DFT results

With MACE-MPA-0 (machine-learned potential), we obtain for graphite (carbon) (space group P6$_3$/mmc) (remark: doubtful: it includes the strain energy of another functional's geometry) an energy relative to the R$\bar{3}$m (form 1) phase of 0.640 meV atom⁻¹.